| Compound | Case | Method | Remark | E_th (thermochemical, 0 K) [eV] |
|---|---|---|---|---|
| dissociative electron ionisation of an isolated V(SiH₃)Cl₃ molecule giving neutral V(SiH₃)Cl₂, Cl⁺ and 2 outgoing electrons | - | B2GP-PLYP-D3(BJ)//ωB97X-D3(BJ) | not checked against measurements; spin-contaminated | 16.31 |
| dissociative electron capture by gaseous CaCl₂ to give CaCl + Cl⁻ | - | ωB97M-V//ωB97X-D3(BJ) | not checked against measurements | 1.43 |
| SF₃⁺ formation from gas-phase SF₃Br (e⁻ + SF₃Br → SF₃⁺ + Br + 2e⁻) | - | CCSD(T)//ωB97X-D3(BJ) | not checked against measurements | 10.01 |
| the gas-phase dissociative ionization e⁻ + C2H5I → CH3CHI⁺ + H + 2 e⁻ | parent molecule: iodoethane | r²SCAN-D4//ωB97X-D3(BJ) | - | 11.64 |
| gas-phase dissociative electron attachment e⁻ + Ge(dmamp) → Ge + dmamp⁻ | dmamp: 1-dimethylamino-2-methyl-2-propoxo | r²SCAN-D4//ωB97X-D3(BJ) | not checked against measurements; an atom's spin-orbit lowering may be too small | 2.39 |
| gas-phase ion-pair formation e⁻ + Nb(NtBu)(OH) → Nb(OH)⁻ + NtBu⁺ (rearranged) + e⁻ | - | ωB97M-V//ωB97X-D3(BJ) | not checked against measurements; a ground state's spin is unsure | 10.48 |
| ion-pair production in the gas phase (e + VO₂Br → VOBr⁺ + O⁻ + e) | - | PBE0-D3(BJ)//ωB97X-D3(BJ) | not checked against measurements | 12.38 |
| dissociative electron capture by gaseous InI₂ to give InI + I⁻ | - | PBE0-D3(BJ)//ωB97X-D3(BJ) | not checked against measurements | -1.85 |
| H atom loss on electron ionization of gaseous CrO₂H₂ leaving a rearranged CrO₂H⁺ cation and 2 free electrons | - | B2GP-PLYP-D3(BJ)//ωB97X-D3(BJ) | not checked against measurements; the double hybrid and the other functionals disagree; spin-contaminated | 10.86 |
| gas-phase dissociative electron attachment e⁻ + PhNMe2 → C8H10N⁻ (SMILES [CH2]N(C)c1ccccc1) + H | parent molecule: N,N-dimethylaniline | PBE0-D3(BJ)//ωB97X-D3(BJ) | not checked against measurements | 3.55 |
| the gas-phase dissociative ionization e⁻ + WOS → WO⁺ + S + 2 e⁻ | - | ωB97M-V//ωB97X-D3(BJ) | not checked against measurements; a ground state's spin is unsure; spin-contaminated | 12.70 |
| gas-phase ion-pair formation e⁻ + MoMeCl3 → MoMeCl2⁺ + Cl⁻ + e⁻ | - | r²SCAN-D4//ωB97X-D3(BJ) | not checked against measurements | 8.59 |